formula; space group; system; theory; remark; formation energy from the elements [eV/atom]; lab value
CaMgLa2Ga8; P-4m2; 1:1 superlattice; MACE-MPA-0 (machine-learned potential); -; -0.4; -
YGe2; C2/m; -; DFT (PBEsol); -; -0.6; -
CaRhGeN; P4/nmm; -; HSE06 hybrid DFT; -; -0.8; -
LaRhBC; P4/nmm; -; rev-vdW-DF2; -; -0.5; -
TiCd; P4/nmm; -; HSE06 hybrid DFT; doubtful: it includes the strain energy of another functional's geometry; -0.1; -
CaPt2BiSb; P21/m; -; DFT (PBEsol); -; -0.6; -
Ta3Nb3Pt2; R-3; 2:2 superlattice; DFT (PBEsol); -; -0.4; -
LaYCd6; P4/nmm; 2:2 superlattice; DFT (PBEsol); -; -0.3; -
tetragonal scheelite bismuth vanadate; I41/a; -; MS0; doubtful: it includes the strain energy of another functional's geometry; -2.0; -
Sn2Ge2SSe3; Pm; 2:2 superlattice; rev-vdW-DF2; -; -0.4; -
Mo6MgCd; P-4m2; 2 + 2 superlattice; PET-OMat-S (machine-learned potential); -; 0.4; -
Sr2Ag2Pd2ZnGe3; P2; 2:2 superlattice; PET-OMAD-S (machine-learned potential); -; -0.5; -
Fe2NiGa; F-43m; -; PET-OMat-S (machine-learned potential); -; -0.2; -
1T-platinum diselenide; -; -; rev-vdW-DF2; -; -0.4; -
Nb2C; P-3m1; -; PET-OMat-S (machine-learned potential); -; -0.5; Nb2C (phase not stated): formation enthalpy = -194.97 kJ/mol (298 K)
Sn2Zn2TeSSe2; P3m1; 2:2 superlattice; rev-vdW-DF2; -; -0.4; -
2H-chromium disulfide; -; -; RPA@PBEsol; doubtful: it includes the strain energy of another functional's geometry; -0.8; -
FeRuNi2Au4; P4mm; 2:2 superlattice; DFT (PBEsol); -; 0.1; -
CdTiAlGa; Pmm2; 2 + 2 superlattice; DFT (PBEsol); -; -0.3; -
rocksalt hafnium nitride; -; -; HSE06 hybrid DFT; doubtful: it includes the strain energy of another functional's geometry; -1.8; formation enthalpy = -88.2 kcal/mol, or -1.91 eV/atom (B1, 298 K)
Y5C; R-3m; -; r2SCAN-L; doubtful: it includes the strain energy of another functional's geometry; -0.2; -
Ga4Se3STe2; Cm; -; DFT (PBEsol); -; -0.5; -
Pt5Sn; Cmmm; -; r2SCAN+SOC; doubtful: it includes the strain energy of another functional's geometry; -0.2; -
Hf2GaC; R3m; -; RPA@r2SCAN; -; -0.8; -
AgAuCu2Co2Sn2; Pmmm; 1 + 1 superlattice; r2SCAN meta-GGA; -; 0.2; -
AgAuZnGeTe4; I-4; 1:1 superlattice; optPBE-vdW; -; -0.1; -
Sr2BiBr; R-3m; -; RPA@r2SCAN; -; -1.6; -
InS (indium monosulfide); Fm-3m; -; SG4; -; -0.4; InS (Pnnm): formation enthalpy = -33 kcal/mol (298 K)
ZrTiCl4Br4; P2; 1 + 1 superlattice; r2SCAN+D3(BJ); -; -1.8; -
GeGaBiSe; P3m1; -; TM; doubtful: it includes the strain energy of another functional's geometry; -0.1; -
Mn2Mo2Fe; P4/n; 2:2 superlattice; DFT (PBEsol); -; 0.1; -
LaNb2Si2C; P4/mmm; -; HSE06 hybrid DFT; doubtful: it includes the strain energy of another functional's geometry; -0.7; -